Calculated properties

We ran PBEsol with a finer k-mesh on r2SCAN+rVV10 geometries on the IrAl(110)/w-AlN(0001)/IrAl(110) heterostructure under short-circuit boundary conditions (8 cation planes thick, CsCl-type IrAl strained to fit the film, abrupt single-domain model, polarized from bottom to top, with one N moved from the film's outermost layer into the electrode at the top interface, one per 83 Å², neutral cell) (remark: not checked against measurements; the electrode is strained by up to 5.8%) and found that its film-to-electrode N transfer energy ΔE is 4.10 eV.

We ran LDA on r2SCAN+rVV10 geometries on a short-circuited metal-insulator-metal stack (metal: Al(111), insulator: wurtzite AlN(0001)) (8 cation planes thick, fcc Al strained to fit the film, abrupt single-domain model, polarized from bottom to top, with one N moved from the film's outermost layer into the electrode at the bottom interface, one per 58 Å², neutral cell) (remark: not checked against measurements; an electrode reconstructed) and found that its film-to-electrode N transfer energy ΔE is 1.65 eV.